* RhPdPt2 (P4/mmm): r²SCAN size of the spin polarisation at Fermi level 23 %, lead of parallel spins over the best other order 9 meV per magnetic atom
* BaAuGa (P63/mmc): r²SCAN size of the spin polarisation at Fermi level 38 %